Computed values

the reaction Ti(CH3CH(CH3)O)4* → Ti(CH3CH(CH3)O)3(CH3C(CH3)O)* + H* on Al-terminated Al3Ti(110) precovered with 5.9 CH3 per nm², 1.87 nm² cell by r2SCAN+rVV10//rev-vdW-DF2 (remark: the same calculation in rev-vdW-DF2 missed its lab check on clean surfaces' barriers; the barrier may be too low, as DFT didn't follow the whole path; it binds differently on the clean surface) => ΔE_TS relative to the clean surface (gas-phase reference for both) 2.22 eV
the reaction Al(CH3)2ClI* → Al(CH3)2Cl* + I* on Al-terminated θ-CuAl2(001) precovered with 8.2 Cl per nm², 1.46 nm² cell by optB88-vdW//rev-vdW-DF2 (remark: the same calculation in rev-vdW-DF2 missed its lab check on clean surfaces' barriers; the surface itself rearranges; the layer rearranges into a higher form than its reference, and a lower one may exist; only an estimate, as no saddle converged; it binds differently on the clean surface) => ΔE_TS relative to the clean surface (gas-phase reference for both) 1.50 eV
CH2CHCH2* dissociation to CH2CHCH* + H* over Si-precovered, Si-terminated CoSi2(111) (16.1 adatoms/nm²), 1.12 nm² cell by r2SCAN+rVV10//rev-vdW-DF2 (remark: the same calculation in rev-vdW-DF2 missed its lab check on clean surfaces' barriers; the clean surface was searched harder than the layer) => ΔE_TS relative to the clean surface (gas-phase reference for both) 0.16 eV
reaction MoF6* + H* → MoF5* + HF* on Si-terminated tetragonal MoSi2(112) precovered with 7.3 H per nm², 1.24 nm² cell by RPBE//rev-vdW-DF2 (remark: a lower path, on which other bonds change too, may exist; the clean surface's value is doubtful; it binds differently on the clean surface) => ΔE_TS relative to the clean surface (gas-phase reference for both) 1.08 eV
reaction Rh(cod)(Cp)* → Rh(cyclo[CH2CH2CHCHCH2CHCHCH])(Cp)* + H* on Rh(111) precovered with 7.6 O per nm², 1.57 nm² cell, cod: 1,5-cyclooctadiene by RPBE//rev-vdW-DF2 (remark: the layer rearranges into a higher form than its reference, and a lower one may exist; the search may have missed a lower arrangement of the layer) => ΔE_TS relative to the clean surface (gas-phase reference for both) -0.16 eV
reaction Ru(C2H5)Cp(CO)2* → Ru(cyclo[CCHCHCHCH])(C2H5)(CO)2* + H* on Ru(0001) precovered with 10.1 O per nm², 1.59 nm² cell by rev-vdW-DF2 (remark: this method missed its lab check on clean surfaces' barriers; it binds differently on the clean surface) => ΔE_TS relative to the clean surface (gas-phase reference for both) 2.63 eV
the reaction Al(C2H5)3* → Al(C2H5)2* + C2H5* on Al/Ni-terminated NiAl(110) precovered with 1.8 (Cp) per nm², 1.64 nm² cell by r2SCAN+rVV10//rev-vdW-DF2 (remark: the same calculation in rev-vdW-DF2 missed its lab check on clean surfaces' barriers; only an estimate, as no saddle converged; the clean surface's cell may differ in width) => ΔE_TS relative to the clean surface (gas-phase reference for both) 0.22 eV
O2* → 2 O* on EtCp/Ir(111) at 1.9 EtCp nm⁻², 1.61 nm² cell by rev-vdW-DF2 (remark: this method missed its lab check on clean surfaces' barriers; the clean surface's cell may differ in width) => ΔE_TS relative to the clean surface (gas-phase reference for both) -0.13 eV
reaction Mo((CH3)3CN)2(N(CH3)2)2* → Mo((CH3)3CN)2(CH3NCH2)(N(CH3)2)* + H* on Mo(110) precovered with 24.0 B per nm², 1.75 nm² cell by rev-vdW-DF2 (remark: this method missed its lab check on clean surfaces' barriers; the barrier may be too high, as the path starts above the reactants' lowest state; the search may have missed a lower arrangement of the layer; it binds differently on the clean surface; the clean surface's cell may differ in width) => ΔE_TS relative to the clean surface (gas-phase reference for both) 2.00 eV
the reaction CH* → C* + H* on Al/Sc-terminated Al3Sc(111) precovered with 14.6 N per nm², 1.16 nm² cell by optB88-vdW//rev-vdW-DF2 (remark: the same calculation in rev-vdW-DF2 missed its lab check on clean surfaces' barriers; the layer has a lower arrangement that the search missed; the barrier may be too high, as the path starts above the reactants' lowest state; the surface itself rearranges; counts from the reactant's rearranged layer; may include a further rebuilding of the surface) => ΔE_TS relative to the clean surface (gas-phase reference for both) -0.20 eV
the reaction Al(N(CH3)2)3* → Al(N(CH3)2)2* + N(CH3)2* on Al/Rh-terminated RhAl(110) precovered with 12.4 F per nm², 1.77 nm² cell by optB88-vdW//rev-vdW-DF2 (remark: the same calculation in rev-vdW-DF2 missed its lab check on clean surfaces' barriers; the layer has a lower arrangement that the search missed; the surface itself rearranges; the layer rearranges into a lower form than its reference; may include a further rebuilding of the surface; it binds differently on the clean surface) => ΔE_TS relative to the clean surface (gas-phase reference for both) -0.76 eV
reaction Co(tmeda)Cl* → CoCl* + tmeda* on Co/Si-terminated CoSi(100) precovered with 15.4 Si per nm², 1.56 nm² cell, tmeda: tetramethylethylenediamine by rev-vdW-DF2 (remark: this method missed its lab check on clean surfaces' barriers; the saddle has no imaginary mode on a rigid slab; the surface itself rearranges; the layer is metastable; a lower path, on which other bonds change too, may exist; DFT didn't follow the whole path; the saddle is mainly another motion than the bond's breaking; it binds differently on the clean surface; the clean surface's cell may differ in width) => ΔE_TS relative to the clean surface (gas-phase reference for both) 0.59 eV
reaction SiH3Cl* → SiH3* + Cl* on Si-terminated NiSi2(111) precovered with 3.3 (EtCp) per nm², 1.54 nm² cell by rev-vdW-DF2 (remark: this method missed its lab check on clean surfaces' barriers; the layer has a lower arrangement that the search missed; the barrier may be too high, as the path starts above the reactants' lowest state; the surface itself rearranges; the search may have missed a lower arrangement of the layer; the clean surface's cell may differ in width) => ΔE_TS relative to the clean surface (gas-phase reference for both) 0.90 eV
H loss from SiH4* to form SiH3* and H* on the Si-terminated (111) facet of C54-type TiSi2 already bearing 8.8 Br adatoms per nm², 1.36 nm² cell by rev-vdW-DF2 (remark: this method missed its lab check on clean surfaces' barriers; the layer has a lower arrangement that the search missed; the barrier may be too high, as the path starts above the reactants' lowest state; the surface itself rearranges; counts from the reactant's rearranged layer; the top may be too high, as its layer is in a higher form than the reactant's; the search may have missed a lower arrangement of the layer; may include a further rebuilding of the surface; the layer is metastable; the clean surface's value is doubtful) => ΔE_TS relative to the clean surface (gas-phase reference for both) 1.34 eV